Calculated properties

Cd2ZnTeO6 in P21/c was studied in r2SCAN, where its density equals 7.37 g/cm³, its energy above competing phases equals 26 meV/atom and its cohesive energy equals 3.64 eV/atom.